DFT results

CsNa2FeF6 in R-3 / r²SCAN+U / density: 3.53 g/cm³ / energy above competing phases: 56 meV/atom
RbFeO2 in Fd-3m / r2SCAN meta-GGA / density: 3.85 g/cm³ / energy above competing phases: 75 meV/atom / cohesive energy: 4.48 eV/atom
kaolinite (Al₂H₄O₉Si₂) / r²SCAN+rVV10 / density: 2.65 g/cm³ / energy above competing phases: 10 meV/atom / cohesive energy: 5.53 eV/atom; vs measured: density = 2.6 g/cm³ (kaolinite)
tetragonal CuSe₂TlZn in I4̄m2 / r2SCAN meta-GGA / density: 7.27 g/cm³ / energy above competing phases: 45 meV/atom / cohesive energy: 2.99 eV/atom
orthorhombic AlCoF₆ in Cmm2 / r²SCAN+U / density: 3.27 g/cm³ / energy above competing phases: 39 meV/atom
tetragonal RhSiSr in P4/nmm / r²SCAN+rVV10 / density: 4.99 g/cm³ / energy above competing phases: -15 meV/atom / cohesive energy: 5.03 eV/atom / states at Fermi level: 0.43 per eV per atom
Cr3VN4 in P-6m2 / DFT (PBE) / density: 6.67 g/cm³ / energy above competing phases: 1 meV/atom / cohesive energy: 5.53 eV/atom / states at Fermi level: 0.62 per eV per atom
Hf2Ni2GeSi in P21/m / r2SCAN meta-GGA / density: 10.77 g/cm³ / energy above competing phases: 16 meV/atom / cohesive energy: 5.94 eV/atom / states at Fermi level: 0.14 per eV per atom
tetragonal BeCN₂ in I4̄m2 / r2SCAN meta-GGA / density: 2.15 g/cm³ / energy above competing phases: 57 meV/atom / cohesive energy: 5.78 eV/atom
cubic CoMnP in F4̄3m / DFT (PBE) / density: 6.59 g/cm³ / cohesive energy: 4.55 eV/atom / states at Fermi level: 0.82 per eV per atom
monoclinic BrLaN in C2/m / r²SCAN+rVV10 / density: 5.47 g/cm³ / energy above competing phases: 83 meV/atom / cohesive energy: 5.31 eV/atom
Li6Al in R-3m / DFT (PBE) / density: 0.90 g/cm³ / energy above competing phases: 15 meV/atom / cohesive energy: 1.93 eV/atom / states at Fermi level: 0.46 per eV per atom
orthorhombic Cl₃RbSc in Pnma / r2SCAN meta-GGA / density: 2.90 g/cm³ / cohesive energy: 3.94 eV/atom / states at Fermi level: 0.11 per eV per atom
hexagonal Al₃CuPd₂Sc₃ in P6̄2m / r2SCAN meta-GGA / density: 5.31 g/cm³ / energy above competing phases: 1 meV/atom / cohesive energy: 4.64 eV/atom / states at Fermi level: 0.54 per eV per atom
rhombohedral Bi₂IPt in R3̄m, no spin / r2SCAN meta-GGA / density: 10.02 g/cm³ / cohesive energy: 3.19 eV/atom / states at Fermi level: 0.43 per eV per atom
HgCd2F6 in I4/mmm / r2SCAN meta-GGA / density: 7.41 g/cm³ / cohesive energy: 3.07 eV/atom
Sr6N3ICl2 in P-3m1 / r2SCAN meta-GGA / density: 4.35 g/cm³ / energy above competing phases: 4 meV/atom / cohesive energy: 3.97 eV/atom
GdYbAl6 in I4mm / r2SCAN meta-GGA / density: 5.29 g/cm³ / energy above competing phases: 115 meV/atom / cohesive energy: 3.75 eV/atom / states at Fermi level: 0.53 per eV per atom
tetragonal FLuO in P4/nmm / r²SCAN+rVV10 / density: 9.31 g/cm³ / energy above competing phases: 31 meV/atom / cohesive energy: 6.94 eV/atom
orthorhombic CoSi₂Zr in Cmcm / DFT (PBE) / density: 5.81 g/cm³ / cohesive energy: 5.81 eV/atom / states at Fermi level: 0.45 per eV per atom
monoclinic AgEuGdS₃ in C2/m / r²SCAN+rVV10 / density: 6.21 g/cm³ / energy above competing phases: 65 meV/atom / cohesive energy: 5.01 eV/atom / states at Fermi level: 0.10 per eV per atom
rhombohedral AgScSe₂ in R3̄m / r²SCAN+rVV10 / density: 5.95 g/cm³ / energy above competing phases: 38 meV/atom / cohesive energy: 4.44 eV/atom; vs measured: AgScSe2 (orthorhombic, AgErSe2 type, P212121): density = 5.33 g/cm³ (X-ray density)
orthorhombic ReRu in Pmma / r2SCAN meta-GGA / density: 16.97 g/cm³ / energy above competing phases: -19 meV/atom / cohesive energy: 7.02 eV/atom / states at Fermi level: 0.73 per eV per atom
perovskite CrO₃Sc / r²SCAN+rVV10 / density: 4.89 g/cm³ / cohesive energy: 6.49 eV/atom
monoclinic CoO₆Pr₂Pt in P2₁/c / r²SCAN+U / density: 8.41 g/cm³ / energy above competing phases: -38 meV/atom
monoclinic As₂F₇Li in Cm / r²SCAN+rVV10 / density: 3.41 g/cm³ / energy above competing phases: 57 meV/atom / cohesive energy: 3.82 eV/atom
rhombohedral Cu₂MgO₄ in R3̄m / r²SCAN+rVV10 / density: 5.29 g/cm³ / cohesive energy: 4.23 eV/atom
LiSn in R-3m / r2SCAN meta-GGA / density: 5.13 g/cm³ / energy above competing phases: 24 meV/atom / cohesive energy: 2.72 eV/atom / states at Fermi level: 0.14 per eV per atom
beta-NNb₂ / r2SCAN meta-GGA / density: 8.21 g/cm³ / energy above competing phases: -149 meV/atom / cohesive energy: 6.94 eV/atom / states at Fermi level: 0.37 per eV per atom; vs measured: NNb2 (hexagonal, P63/mmc): density = 8.31 g/cm³ (theoretical (X-ray) density)
LN-type O₃TiZn / DFT (PBE) / density: 5.05 g/cm³ / energy above competing phases: 57 meV/atom / cohesive energy: 5.50 eV/atom; vs measured: O3TiZn (R-3): density = 5.12 g/cm³ (298 K)
monoclinic O₇PdS₂ in P2₁ / r²SCAN+rVV10 / density: 3.45 g/cm³ / energy above competing phases: 12 meV/atom / cohesive energy: 4.18 eV/atom
Li3FeN2 in I-42d / r²SCAN+rVV10 / density: 3.24 g/cm³ / cohesive energy: 3.79 eV/atom